Computed values

At the r2SCAN-D4/SMD//B3LYP-D4 level, cleavage of the Si-C bond in SiF3-CH2OH by aqueous OH⁻, a cluster model for as-deposited and plasma-treated low-k dielectrics (microsolvated by 3 extra waters, 1 mol/L etchant, associative route) (remark: this method missed its lab check) shows a ΔG(separated reactants → reactant complex) at 25 °C of 0.0 kJ mol⁻¹, a ΔG at 25 °C from the separated reactants to the first transition state (Si–O bond formation with hydrogen transfer) of 10.5 kJ mol⁻¹, a free energy of the adduct intermediate relative to the isolated reactants at 25 °C of -72.8 kJ mol⁻¹, a relative Gibbs free energy of transition state 2 vs. separated reactants, Si–O bond forming, Si–C bond breaking and H transfer, at 25 °C of 52.2 kJ mol⁻¹ and a Gibbs free energy of the product complex relative to the separated reactants at 25 °C of -182.0 kJ mol⁻¹.

At the r2SCAN meta-GGA level, Co diffusing by the vacancy mechanism in RhAl (#221) (on the Rh sublattice, in a pair with one Rh vacancy) (remark: not checked against measurements; an upper bound; activation energies built on it missed their lab check) shows a migration barrier in all three dimensions of 3.60 eV and an E_saddle,max (solute hops) − E_min (solute–vacancy pair) of 3.48 eV.

At the transition-state theory with Eckart tunneling on PW6B95-D3(BJ)//ωB97X-D3(BJ) level, the gas-phase silylation WH2Cp2 + Si2Cl6 → WH(SiCl3)Cp2 + SiHCl3 (remark: not checked against measurements; part of the path wasn't followed, so the barrier may be higher) shows a common logarithm of the high-pressure limiting rate coefficient in cm³ molecule⁻¹ s⁻¹ at 100 °C of -24.6, a common logarithm of the high-pressure limiting rate coefficient in cm³ molecule⁻¹ s⁻¹ at 200 °C of -22.8, a common logarithm of the high-pressure limiting rate coefficient in cm³ molecule⁻¹ s⁻¹ at 300 °C of -21.6 and a common logarithm of the high-pressure limiting rate coefficient in cm³ molecule⁻¹ s⁻¹ at 400 °C of -20.8.

At the HSE06 hybrid DFT level, a near-interface Ge dangling bond backed by three Ge, GeO2 on Ge(001) (1.5 Å into the Ge from interface 2, total charge 0, reaction: Ge-H + H′2 → Ge-H′ + HH′) (remark: one path at one site in one model; more than one step, with one saddle converged; not checked against measurements) shows an energy of the transition state with respect to a lone neutral passivated site and a free H2 molecule of 2.23 eV.